Sn5STe4 (C2/m), neutral O interstitial, 30-atom cell, from the pure elements; PBEsol; defect formation energy -0.89 eV
ZrFe6P4 (P-6m2), neutral V_Fe (4-fold site), 33-atom cell, from the pure elements; MS0 (remark: doubtful: it includes the strain energy of another functional's geometry); defect formation energy 1.22 eV
TiNb2WAl12 (Cmm2), neutral V_Al (next to 8 Al, 3 Nb and 1 W), 48-atom cell, from the pure elements; r2SCAN; defect formation energy 1.91 eV
In7GaP5As3 (P3m1), neutral V_In (site 2 of 7), 48-atom cell, from the pure elements; r2SCAN (remark: doubtful); defect formation energy 3.82 eV
BaCdOPo (P63mc), neutral O vacancy, 32-atom cell, from the pure elements; HSE06 (remark: doubtful: it includes the strain energy of another functional's geometry); defect formation energy 3.42 eV
PbSi2C3 (P3m1), neutral V_Si (site 1 of 4), 36-atom cell, from the pure elements; r2SCAN; defect formation energy 2.89 eV
TaPt2S2Se4 (Cm), neutral V_S (next to 2 Pt and 1 Ta), 27-atom cell, from the pure elements; optB88-vdW (remark: doubtful: it includes the strain energy of another functional's geometry); defect formation energy 2.26 eV
Ge2BiGaTe5 (R3m), neutral V_Bi, 36-atom cell, from the pure elements; HSE06 (remark: doubtful: it includes the strain energy of another functional's geometry); defect formation energy 1.49 eV
Mg3AuN (Pm-3m), neutral V_Au, 40-atom cell, from the pure elements; vdW-DF2 (remark: doubtful); defect formation energy 2.21 eV
Hf4ZrS6Se4 (P3m1), neutral Zr_Hf (site 2 of 4), 45-atom cell, from the pure elements; HSE06+D3(BJ) (remark: doubtful: it includes the strain energy of another functional's geometry); defect formation energy 0.04 eV
HfZrTaS6 (P312), neutral V_S, 27-atom cell, from the pure elements; rVV10; defect formation energy 3.38 eV
YNi4Ga6 (P-6m2), neutral Ni vacancy (9-fold site), 33-atom cell, from the pure elements; BEEF-vdW (remark: doubtful: it includes the strain energy of another functional's geometry); defect formation energy 0.57 eV
BaAu2GaSi (P4/nmm), neutral V_Si, 30-atom cell, from the pure elements; HSE06 (remark: doubtful: it includes the strain energy of another functional's geometry); defect formation energy 0.17 eV
Mg2Pt3Pd8 (P-1), neutral Pt_Pd (next to 2 Mg, 8 Pd and 2 Pt), 26-atom cell, from the pure elements; r2SCAN+SOC (remark: doubtful: it includes the strain energy of another functional's geometry); defect formation energy -0.03 eV
Ti3MoC4 (R-3m), neutral Ti_Mo, 32-atom cell, from the pure elements; mBEEF (remark: doubtful: it includes the strain energy of another functional's geometry); defect formation energy -2.21 eV
AlB2N3 (Pm), neutral V_Al (site 1 of 2), 48-atom cell, from the pure elements; PBEsol (remark: doubtful); defect formation energy 7.01 eV
IrRh7 (Fm-3m), neutral V_Rh (next to 2 Ir and 10 Rh), 32-atom cell, Rh-rich; MACE-MPA-0 (machine-learned potential); defect formation energy 1.94 eV
Ca2TiPd3Sb4 (P-4m2), neutral Sb_Pd (4-fold site), 30-atom cell, from the pure elements; PET-OMat-S (machine-learned potential); defect formation energy 1.87 eV
InAl6Sb7 (R3m), neutral Sb vacancy (site 6 of 7), 42-atom cell, from the pure elements; PET-OMat-S (machine-learned potential); defect formation energy 3.15 eV
Se2S (P1), neutral Se_S (site 1 of 2), 36-atom cell, S-rich; HSE06+D3(BJ) (remark: doubtful: it includes the strain energy of another functional's geometry); defect formation energy 0.09 eV
W2RuCuAl4 (Pmm2), neutral Cu_Al (next to 8 Al and 4 W), 32-atom cell, from the pure elements; HSE06 (remark: doubtful: it includes the strain energy of another functional's geometry); defect formation energy 1.52 eV
In2GaAs3 (P2_1), neutral Ga_In (site 2 of 2), 24-atom cell, from the pure elements; mBEEF (remark: doubtful: it includes the strain energy of another functional's geometry); defect formation energy -0.11 eV
Fe2Ir5Rh5 (P-1), neutral Ir-on-Rh antisite (next to 2 Fe, 8 Ir and 2 Rh), 36-atom cell, from the pure elements; PBEsol (remark: not the ground state); defect formation energy 0.06 eV
InAl3P2As2 (P3m1), neutral As vacancy (next to 3 Al and 1 In), 72-atom cell, from the pure elements; LDA (remark: doubtful: it includes the strain energy of another functional's geometry); defect formation energy 3.91 eV